We ran rev-vdW-DF2 on subsurface carbon occupying an interstitial position in Al-terminated Al3Ta(110) (1.4 carbon atoms per nm², in the most stable of the sites lying up to 2.15 Å under the surface) and found that its C vibrational frequency (lowest of three modes, frozen lattice) is 453 1/cm, its C vibrational frequency (second highest of three modes, frozen lattice) is 553 1/cm and its highest of the three vibrational frequencies of C (host atoms fixed) is 760 1/cm.
When atomic C on the Al-terminated NiAl(100) surface (1.5 C atoms/nm², most stable site) is calculated with rev-vdW-DF2, the C vibrational frequency (lowest of three modes, frozen lattice) is 399 1/cm, the C vibrational frequency (second highest of three modes, frozen lattice) is 562 1/cm and the highest of the three vibrational frequencies of C (host atoms fixed) is 566 1/cm.
When an excess carbon atom in a-WN (in one cell, at the highest saddle of the easiest endless path, with nearby atoms N 1.81, W 2.02, W 2.06, W 2.08, W 2.14, W 2.28 Å away) is calculated with r2SCAN (remark: a learned potential made the glass; no mode is imaginary here, as the unstable one also moves the host), the C vibrational frequency (frozen host, lowest of three modes) is 486 1/cm, the second-highest of the three vibrational frequencies of C in the frozen host is 589 1/cm and the highest of the three C vibrational frequencies with host atoms fixed is 600 1/cm.